With DFT (r2SCAN), we obtain for neutral V_Li (site 2 of 5) in Li8TeSe3O16 [P2, #3] (simulation box of 28 atoms) a total spin magnetic moment of the cell of 1 μB and a largest atomic spin magnetic moment of 0.589 μB.
With DFT (r2SCAN), we obtain for Y2Ir3CoGa4 [P-4m2, #115] a DOS within ~0.4 eV of E_F of 0.474 states/eV per atom.
With WC, we obtain for As_Se in Sr2Fe3O3Se2 [Pbam, #55] (1 out of 8) a DOS within ~0.4 eV of E_F of 0.550 states/eV per atom, a spin polarisation in the vicinity of the Fermi level of -56.60 %, a total spin magnetic moment of the cell of 46.24 μB and a largest atomic spin magnetic moment of 3.498 μB.
With DFT (r2SCAN), we obtain for P_C (site 5 of 6) in Cr3Ta2NbC6 [P3m1, #156] (1 out of 24) a DOS within ~0.4 eV of E_F of 0.344 states/eV per atom, a spin polarisation in the vicinity of the Fermi level of 24.92 %, a total spin magnetic moment of the cell of 25.64 μB and a largest atomic spin magnetic moment of 2.361 μB.
With hybrid DFT (HSE06), we obtain for the (001) surface of Nb4O5 [P42/nmc] (7.2 Å film) a calculated electronic band gap of 0.00 eV.
With hybrid DFT (HSE06), we obtain for the (100) surface of LaPtGe3 [P2/m] (12.7 Å film) a DOS within ~0.2 eV of E_F of 0.321 states/eV per atom.
Calculations on the (11-20) surface of CsRbLa2O4 [P-6m2] (3.7 Å film) with HSEsol yield an electron affinity of 0.75 eV.
Calculations on the (100) surface of FeRhCo2 [I-4m2] (3.6 Å film) with DFT (PBEsol) yield a magnetization M of 1.88 Bohr magnetons per atom.
Calculations on Ni_Sn in CoSn2 [I4/mcm, #140] (with 6.25% nickel) with DFT (r2SCAN) yield a unit-cell edge length a of 6.295 angstrom, a lattice parameter c of 5.391 angstrom, a doped-site bond distance d_avg, averaged over the 15 nearest neighbours of 3.198 angstrom and a volume change per atom of -1.174 %.
With r2SCAN+rVV10, we obtain for In_Mg in MgTi2Sn [P4/mmm, #123] (1 out of 8) a DOS within ~0.4 eV of E_F of 0.882 states/eV per atom.
Calculations on the (100) surface of IrGeP [Pmn21] (10.1 Å film) with hybrid DFT (HSE06) yield a specific surface energy of 1.88 J/m^2.
Calculations on Rb2PdBr4Cl2 [I4/mmm] with sX-LDA yield a CBM effective mass of 0.55 m_e.
With EAM (force field), we obtain for Mg2PtAl [P63/mmc, #194] a polycrystalline shear modulus in the Voigt-Reuss-Hill approximation of 13.42 GPa, a Hill-averaged Young's modulus of 37.04 GPa, an elastic modulus C11 of 93.45 GPa, an elastic modulus C12 of 74.71 GPa, an elastic modulus C13 of 43.06 GPa and an elastic modulus C33 of 42.11 GPa.
With hybrid DFT (HSE06), we obtain for a (010)-oriented R-Nb2O5 surface [C2/m, #12] (thickness t = 7.6 Å) an ionization potential (IP) of 7.57 eV. In experiments on Nb2O5 (phase not stated), the ionisation energy is 7.79 eV.
With DFT (r2SCAN), we obtain for In_Mg in BaMgAl3 [I-4m2, #119] (1 out of 9) a unit-cell edge length a of 4.628 angstrom, a lattice parameter c of 11.75 angstrom, a doped-site bond distance d_avg, averaged over the 4 nearest neighbours of 2.801 angstrom and a volume change per atom of -0.168 %.
With rMS-RPBEl, we obtain for BaLaTe2 [R-3m, #166] (remark: doubtful: it includes the strain energy of another functional's geometry) a ΔE_f of -1.72 eV per atom.
Calculations on a (10-10)-oriented Nb2Ru surface [P-3m1, #164] (thickness t = 3.9 Å) with AM05 yield an electron work function of 3.41 eV.
With DFT (r2SCAN), we obtain for a (10-10)-oriented Ta2Ni3Ge surface [P63/mmc, #194] (thickness t = 4.2 Å) a DOS within ~0.2 eV of E_F of 1.181 states/eV per atom.
With DFT (PBEsol), we obtain for Ir4Co [R-3m, #166] an elastic modulus C13 of 167.6 GPa, an elastic modulus C33 of 670.3 GPa, an elastic modulus C44 of 190.0 GPa, a largest atomic spin magnetic moment of 1.516 μB, a Poisson's ratio (Hill) of 0.241 and a v_L (polycrystal) of 5.599 km s⁻¹.
Calculations on the (010) surface of ZrTiMo2C4 [C2/m] (7.7 Å film) with DFT (r2SCAN) yield an electron work function of 3.71 eV.
Calculations on MgAuZn2 [I-4m2, #119] with DFT (PBEsol) yield a V/N of 15.7 Å3/atom.
Calculations on neutral V_Br in Al2S2ClBr [Cm, #8] (simulation box of 36 atoms) with DFT (LDA) yield a total spin magnetic moment of the cell of 1 μB and a largest atomic spin magnetic moment of 0.226 μB.
Calculations on neutral Ca_Au in Ca3Mg2Au3 [P-31m, #162] (48 atoms per supercell, pure elements as reference) with DFT (PBEsol) yield an E_form of 2.40 eV.
Calculations on neutral Sb_i in CsKSb3 [Fmmm, #69] (30 atoms per supercell, pure elements as reference) with GAM yield an E_form of 0.78 eV.
With DFT (r2SCAN), we obtain for neutral v_V in VW2CN2 [P-6m2, #187] (simulation box of 24 atoms) an average outward movement of the atoms coordinating the defect site of 0.067 angstrom and a largest displacement of a host atom of 0.070 angstrom.
With DFT (PBEsol), we obtain for the (100) surface of SrFeB [P4/nmm] (9.2 Å film) an electron work function of 3.10 eV.
Calculations on neutral V_Ag in Mg6RhAg [I4/mmm, #139] (72 atoms per supercell, pure elements as reference) with DFT (PBEsol) yield an E_form of 0.45 eV.
Calculations on Ir_Pd in pyrite-type PdN2 [Pa-3, #205] (1 out of 16) with MS-B86bl (remark: doubtful: it includes the strain energy of another functional's geometry) yield a substitution energy of 0.24 eV.
Calculations on a (110)-oriented Mg2ZnO3 surface [Cmc21, #36] (thickness t = 9.8 Å) with HLE17 yield an electron affinity of 3.55 eV.
Calculations on In7P2As4Sb [R3m, #160] with DFT (r2SCAN) yield a unit-cell edge length a of 4.323 angstrom and a lattice parameter c of 74.25 angstrom.
Calculations on Ge substituting for Bi in Ti6ZnBi [Pm-3] (1 in 4) with r2SCAN+rVV10 yield a DOS within ~0.4 eV of E_F of 1.252 states/eV per atom.
Calculations on P_N (next to 5 Ti and 1 V) in Ti5VC3N3 [Pm, #6] (1 out of 6) with DFT (r2SCAN) yield a substitution energy of 3.53 eV.